Crystal; Space group; System; Theory; Remark; Result
Ag2CaSn(001) slab; Pmmn; 10.6 Å thick; r2SCAN; -; density of states within about 0.2 eV of the Fermi level 0.293 states/eV per atom
C6Hf2Nb3Ti(100) slab; C2/m; 14.3 Å thick; HSE06; doubtful; density of states within about 0.2 eV of the Fermi level 0.255 states/eV per atom
MoPt4(100) slab; I4/m; 6.2 Å thick; r2SCAN; -; density of states within about 0.2 eV of the Fermi level 1.025 states/eV per atom
Pt5Cu; P4/mmm; (110) surface, 5.8 Å film; r2SCAN; doubtful; density of states within about 0.2 eV of the Fermi level 1.415 states/eV per atom
Au2BiMg(110) slab; P4/mmm; 4.8 Å thick; r2SCAN; -; density of states within about 0.2 eV of the Fermi level 0.459 states/eV per atom
In2Ni4Sr(100) slab; I4/mcm; 7.8 Å thick; HSE06; -; density of states within about 0.2 eV of the Fermi level 0.628 states/eV per atom
Au7In6Sb2(10-10) slab; P-3m1; 7.9 Å thick; PBEsol; -; density of states within about 0.2 eV of the Fermi level 0.309 states/eV per atom
CuFe2Zr3(110) slab; P4/mmm; 4.4 Å thick; r2SCAN; doubtful; density of states within about 0.2 eV of the Fermi level 0.862 states/eV per atom
TaRh; Pmma; (100) surface, 20.4 Å film; r2SCAN; -; density of states within about 0.2 eV of the Fermi level 0.691 states/eV per atom
CPRu2Y(100) slab; Cmcm; 7.5 Å thick; HSE06; -; density of states within about 0.2 eV of the Fermi level 0.501 states/eV per atom
Si2Te; Cmcm; 2D form, N = 3 layers; LDA; -; density of states within about 0.2 eV of the Fermi level 0.150 states/eV per atom
CuSi4Zr2(001) slab; Cmcm; 3.7 Å thick; EV93; -; density of states within about 0.2 eV of the Fermi level 0.499 states/eV per atom
AlNd2Ni2; Immm; -; PBEsol+SOC; -; "density of states within about 0.2 eV of the Fermi level 2.701 states/eV per atom; largest spin moment on one atom 3.044 μB; largest orbital moment on one atom, in size 2.204 μB"
AuCu8Ni2; -; (001)-oriented film, thickness t ≈ 11 Å (ordered-cell indices), Pt substitution at the outermost Cu sites; PBEsol; -; density of states within about 0.2 eV of the Fermi level 0.647 states/eV per atom
Au2InSb(110) slab; P4/mmm; 8.4 Å thick; r2SCAN+SOC; doubtful; density of states within about 0.2 eV of the Fermi level 0.351 states/eV per atom
Bi2SnZr6(10-10) slab; P-62m; 13.3 Å thick; r2SCAN; -; density of states within about 0.2 eV of the Fermi level 0.858 states/eV per atom
Rh3Sn4; -; (100)-oriented film, t ≈ 12 Å, outermost Rh atoms replaced with Co; HISS; -; "density of states within about 0.2 eV of the Fermi level 0.358 states/eV per atom; spin polarisation near the Fermi level -6.30 %; largest spin moment on one atom 1.991 μB"
Ge2LaRhZn; I-4m2; -; optB88-vdW; -; density of states within about 0.2 eV of the Fermi level 0.524 states/eV per atom
YSc2Pd3; P4/mmm; (110) surface, 4.7 Å film; HSEsol; -; density of states within about 0.2 eV of the Fermi level 0.504 states/eV per atom
ordered Mg0.5Zn0.5HfPt2(10-10) slab; R-3m; 5.2 Å thick; HISS; doubtful; density of states within about 0.2 eV of the Fermi level 0.339 states/eV per atom
TiAsS4; P2/m; sheet, 1 layer; r2SCAN+D3(BJ); -; density of states within about 0.2 eV of the Fermi level 0.338 states/eV per atom
Cu3HfTi; P4/nmm; -; LDA; -; density of states within about 0.2 eV of the Fermi level 0.530 states/eV per atom
CoFe3Mn(010) slab; Cm; 5.9 Å thick; HSE06; -; "density of states within about 0.2 eV of the Fermi level 0.338 states/eV per atom; spin polarisation near the Fermi level -34.33 %; largest spin moment on one atom 3.837 μB"
PtSiY2(001) slab; P21/m; 21.9 Å thick; HSE06; -; density of states within about 0.2 eV of the Fermi level 0.236 states/eV per atom